Simulation summary

Calculations on 15R-zinc(II) sulfide (uniaxial strain ε = -0.75% along [0001]) with PBEsol yield an electron effective mass of 0.17 m₀. Measurements on unstrained ZnS (phase not stated) find an electron mass of 0.28 m_e (300 K).